[HSE06] orthorhombic Ti4CN [Cmmm]: D(E) averaged from about 0.2 eV below to about 0.2 eV above E_F = 0.347 states/eV per atom
[LDA] orthorhombic SnGaFe [Pmmm] (remark: not the ground state; doubtful): D(E) averaged from about 0.2 eV below to about 0.2 eV above E_F = 0.740 states/eV per atom, average v_F = 4.181 10⁵ m/s
[TM] Mn7Sn [Fm-3m]: D(E) averaged from about 0.2 eV below to about 0.2 eV above E_F = 0.983 states/eV per atom, electron spin polarization in an energy window around E_F = -54.03 %, largest on-site spin moment = 3.708 μB
[rVV10] CrRh6Sn [P4/mmm]: D(E) averaged from about 0.2 eV below to about 0.2 eV above E_F = 0.856 states/eV per atom, electron spin polarization in an energy window around E_F = 18.01 %, largest on-site spin moment = 1.369 μB
[LDA (VWN)] Ta3Ru2 [R-3m]: D(E) averaged from about 0.2 eV below to about 0.2 eV above E_F = 1.003 states/eV per atom
[mBEEF] rhombohedral Mo3NbTa2 [R-3m]: D(E) averaged from about 0.2 eV below to about 0.2 eV above E_F = 0.705 states/eV per atom
[HSE06+D3(BJ)] monoclinic ZrSeTe [C2/m], -1.6% axial strain in the [010] direction: D(E) averaged from about 0.2 eV below to about 0.2 eV above E_F = 0.046 states/eV per atom
[PBEsol] cubic Nb [Fd-3m]: D(E) averaged from about 0.2 eV below to about 0.2 eV above E_F = 0.987 states/eV per atom, arithmetic mean of the Voigt and Reuss shear moduli = 49.88 GPa, Hill-averaged Young's modulus = 137.2 GPa, elastic stiffness constant C11 = 253.1 GPa, elastic stiffness constant C12 = 147.8 GPa, elastic stiffness constant C44 = 48.10 GPa [observed: Nb (Im-3m): Young's modulus = 105 GPa (293 K, isotropic aggregate); Nb (bcc, Im-3m): shear modulus = 37.5 GPa (polycrystal, 298 K, commercial purity)]
[MGGAC] rhombohedral GaIn4As5 [R-3m] (remark: doubtful): D(E) averaged from about 0.2 eV below to about 0.2 eV above E_F = 0.427 states/eV per atom
[MS0] hexagonal YCaSe2 [P63/mmc]: D(E) averaged from about 0.2 eV below to about 0.2 eV above E_F = 0.381 states/eV per atom, E − E(R-3m) = 52.36 meV/atom
[PBEsol] hexagonal TiC [P63/mmc], at 6 GPa: D(E) averaged from about 0.2 eV below to about 0.2 eV above E_F = 0.254 states/eV per atom, average v_F = 4.401 10⁵ m/s
[WC] hexagonal GaZr4SiC2 [P-6m2]: D(E) averaged from about 0.2 eV below to about 0.2 eV above E_F = 0.348 states/eV per atom
[LDA] tetragonal Nb2ZrN [P4/nmm]: D(E) averaged from about 0.2 eV below to about 0.2 eV above E_F = 0.746 states/eV per atom
[r²SCAN] TlHf2C MAX phase, -3% axial strain in the [0001] direction: D(E) averaged from about 0.2 eV below to about 0.2 eV above E_F = 0.241 states/eV per atom, strain energy per atom = 12.76 meV/atom, σ_uniaxial (tensile > 0) = -7.593 GPa
[PBEsol+SOC] cubic MoBaS3 [Pm-3m]: D(E) averaged from about 0.2 eV below to about 0.2 eV above E_F = 0.551 states/eV per atom
[SCAN+rVV10] monoclinic MoAs2 [C2/m], (001) biaxial strain, ε = +1.2%: D(E) averaged from about 0.2 eV below to about 0.2 eV above E_F = 0.359 states/eV per atom
[r²SCAN] HfMnC [P-62m], -2.4% biaxial strain in the (0001) plane, other dimensions held: D(E) averaged from about 0.2 eV below to about 0.2 eV above E_F = 0.493 states/eV per atom, strain energy per atom = 29.33 meV/atom, ⟨σ_∥⟩ (tension positive) = -18.48 GPa
[PBEsol] rhombohedral NbZrRuN2 [R3m]: D(E) averaged from about 0.2 eV below to about 0.2 eV above E_F = 0.553 states/eV per atom
[r²SCAN] Ni3Al [Cmmm]: D(E) averaged from about 0.2 eV below to about 0.2 eV above E_F = 0.812 states/eV per atom
[PBEsol] VNbCN [C2/m], at 6 GPa: D(E) averaged from about 0.2 eV below to about 0.2 eV above E_F = 0.391 states/eV per atom
[MGGAC] tetragonal CuTiSc [P4/nmm]: D(E) averaged from about 0.2 eV below to about 0.2 eV above E_F = 1.222 states/eV per atom
[r²SCAN] orthorhombic Au5Cr3 [Cmmm], (001) biaxial strain, ε = +3% (remark: not the ground state): D(E) averaged from about 0.2 eV below to about 0.2 eV above E_F = 0.476 states/eV per atom, electron spin polarization in an energy window around E_F = 33.57 %, largest on-site spin moment = 3.947 μB
[PBEsol] tetragonal Co4TaSi5 [P4/mmm]: D(E) averaged from about 0.2 eV below to about 0.2 eV above E_F = 0.681 states/eV per atom, arithmetic mean of the Voigt and Reuss shear moduli = 47.73 GPa, Hill-averaged Young's modulus = 133.8 GPa, elastic stiffness constant C11 = 280.5 GPa, elastic stiffness constant C12 = 206.7 GPa, elastic stiffness constant C13 = 184.6 GPa
[BLYP] tetragonal Ti2LaBaO6 [P4/mmm]: D(E) averaged from about 0.2 eV below to about 0.2 eV above E_F = 0.278 states/eV per atom